Formula, Space group, System, Functional, Theoretical E_gap [eV], lab value
Cs₅P₅Se₁₂, P-4, -, rVV10, 1.1, "optical gap = 2.17 eV (approximate, absorption edge)"
Eu₃In₂P₄, Pnnm, r2SCAN+rVV10 optimized structure, "r2SCAN+U, with Eu²⁺ and U = 5 eV", 0.2, "band gap = 0.5 eV (approximate, from ln rho = Eg/2kT fit over 130-300 K, resistivity vs temperature)"
CdO, Fm-3m, -, PBE0, 1.6, "optical gap = 2.1 eV (mostly optical values, may exceed electronic gap)"
alpha-FeP₄, -, -, vdW-DF3-opt2, 0.9, "band gap = 0.32 eV (monoclinic, 300 K, thermal gap, twice the resistivity activation energy, resistivity vs temperature)"